Computed values

Compound  Space group  System  Method  Remark  Result
Li3Ru4O8  R3m  -  r2SCAN meta-GGA  -  atomic volume 10 Å^3/atom
ordered BaLaHf0.5Ti1.5O5N  P1  -  r2SCAN with the gap of HSE06, with independent particles  -  k_film(193 nm) 1.05; film refractive index at 193 nm 2.37
Hf8Tl3PbC4  R-3m  -  r2SCAN meta-GGA  -  B0 136 GPa
NaHoS2  R-3m  carriers: electrons  a model fitted to full electron-phonon transport (PBEsol, on bands fitted to HSE06's)  -  maximum n-type power factor (direction-averaged, from a model fitted to full matrix elements) 10 μW/(cm K²)
GaAlB2O6  P21/c  -  r2SCAN meta-GGA  -  formation energy from the elements -2.6 eV/atom
In6IrO12  R-3  -  r2SCAN meta-GGA  -  shear modulus 63 GPa; E 169 GPa
Cu5MgGe2O8  C2/m  -  HSE06 hybrid DFT  -  calculated direct gap Eg^dir 2.49 eV
TiNbO3  R-3  -  r2SCAN meta-GGA  the magnetic order is undecided  total magnetic moment per atom 0.0 Bohr magnetons per atom
YFeO3  R3c  -  r2SCAN+U, with HSE06's ε∞  -  maximum thickness-mode coupling k_t² for longitudinal bulk acoustic waves 23.9 %; g33,max 86.1 mV m/N; max. harvester FoM e31,f²/ε 3.3 GPa; largest squared coupling factor of the thickness-shear mode 9.6 %
Re5RuB2  Amm2  -  GGA-PBEsol  -  calculated Eg 0.0 eV
ScSe2S  Cmcm  -  r2SCAN+rVV10  -  total magnetic moment per atom 0.0 Bohr magnetons per atom
Rb2CdGeTe4  I-42m  (211) surface plane  r2SCAN+rVV10  -  surface energy σ 0.4 J m⁻²
AlGeSe  R-3m  -  r2SCAN+rVV10  -  B0 38 GPa
LiSnSb  P4/nmm  -  r2SCAN meta-GGA  -  crystallographic density Dx 5.64 g/cm3; decomposition energy ΔEd (compound minus competing phases) 57 meV per atom; energy of cohesion 2.72 eV/atom; DOS at the Fermi level 0.03 per eV per atom
LiGaSn2N4  I-42m  -  HSE06 hybrid DFT  -  formation energy from the elements -0.1 eV/atom
ZnCo2Se4  Fd-3m  -  HSE06 hybrid DFT  -  calculated direct gap Eg^dir 1.82 eV
MoBS3  P-3m1  -  r2SCAN+rVV10  -  B0 58 GPa
CsCdSb  P4/nmm  -  r2SCAN meta-GGA  -  formation energy from the elements -0.5 eV/atom
ScAg3  I4/mmm  -  r2SCAN meta-GGA  -  current spin polarization (I_maj − I_min)/(I_maj + I_min) 0.00 %; lowest intraband plasma frequency over all polarization directions 3.44 eV; largest principal value of the plasma frequency tensor 5.13 eV; ρλ product 14.7 10⁻¹⁶ Ω m²; best-axis ρλ product 12.3 10⁻¹⁶ Ω m²; product of bulk resistivity and mean free path along the least favourable axis 24.3 10⁻¹⁶ Ω m²
MgBe3Te4  P-43m  temperature: 300, mass of: Mg, mass: 9.0  Boltzmann equation in r2SCAN+rVV10, with Mg's mass set to 9  -  r2SCAN Boltzmann-transport lattice thermal conductivity κ_lat at 300 K, averaged over x, y and z, with the mass of one element artificially changed 18.43 W m-1 K-1; phonon thermal conductivity κph in the highest-κ direction at 300 K, from the Boltzmann equation with r2SCAN and a modified mass for one element 18.43 W m-1 K-1; lattice thermal conductivity along the least conductive direction at 300 K (BTE, r2SCAN, one element's atomic mass modified) 18.43 W m-1 K-1; lattice thermal conductivity anisotropy κ_max/κ_min at 300 K with one element's mass changed (BTE, r2SCAN) 1.00; isotopically pure average lattice thermal conductivity at 300 K (r2SCAN, BTE, one element's mass changed) 21.00 W m-1 K-1; mean relative phonon linewidth at 300 K (BTE, r2SCAN, one element's mass changed) 0.69 %
Mg3Te2Se2  P21/c  -  HSEsol  -  high-frequency dielectric constant ε∞ 5.71; lowest Γ-point optical vibrational wavenumber 53 cm^-1; highest Γ-point phonon frequency including LO–TO splitting 339 cm^-1
LiCu2GaTi2O8  Imm2  -  r2SCAN+U  -  maximum on-site magnetic moment 0.70 μ_B; saturation magnetization 0.00 T; energy by which FM order is favored over the best competing order -1 meV per magnetic atom
K2NaSbSeS3  Pnma  -  r2SCAN+rVV10  -  static dielectric constant κ 8
AgVO2  R-3m  temperature: 300  Boltzmann equation in PET-OMat, on a structure that the potential relaxed and DFT didn't  -  coherence fraction κC/κL at 300 K (MLIP, BTE) 0.81 %; 4-phonon scattering normalised by total scattering for heat-transporting modes at 300 K (phonon Boltzmann equation, MLFF) 14.9 %; phonon mean-free-path at a normalised accumulated thermal conductivity of 0.5 at 300 K (Peierls–Boltzmann equation, ML interatomic potential) 36.1 nm; κL along a at 300 K (MLIP, BTE) 19.08 W m-1 K-1; bb component of the lattice thermal conductivity tensor at 300 K (BTE with MLIP force constants) 19.08 W m-1 K-1; κL,c(300 K) from MLIP + phonon BTE 26.87 W m-1 K-1
Mg5In6  C2/m  -  r2SCAN meta-GGA  -  total magnetic moment per atom 0.0 Bohr magnetons per atom
Nb3N4  Pm-3m  -  r2SCAN meta-GGA  -  minimum plasma energy over polarizations 7.07 eV; middle principal plasma frequency normalised by the highest 1; flat-surface solar absorptance 37 %; T_vis (daylight, 10 nm thick film) 24 %; plasmonic quality factor −ε1/ε2 at 633 nm 0.00; R at 633 nm 39 %
SrIr2O6  P-31m  -  r2SCAN meta-GGA  -  formation energy from the elements -1.4 eV/atom
TaCo4Ga3  I4/mmm  -  r2SCAN meta-GGA  -  crystallographic density Dx 10.56 g/cm3; decomposition energy ΔEd (compound minus competing phases) 15 meV per atom; energy of cohesion 4.69 eV/atom; DOS at the Fermi level 0.27 per eV per atom
LaTh3Te4  P4/mmm  -  r2SCAN+rVV10  the magnetic order is undecided  maximum on-site magnetic moment 0.15 μ_B; saturation magnetization 0.00 T; unsigned degree of spin polarisation at EF 0.00 %; energy by which FM order is favored over the best competing order -4 meV per magnetic atom
RbAlO2  Pbca  -  r2SCAN meta-GGA  -  B0 74 GPa
Ag3Sn5P6  I-43m  temperature: 600, bands: hse06, carriers: holes, doping: 19  strained cells' stresses (r2SCAN+rVV10)  -  AMSET input longitudinal modulus 104 GPa
Ti3SiC3  P63/mmc  -  r2SCAN meta-GGA  -  formation energy from the elements -0.7 eV/atom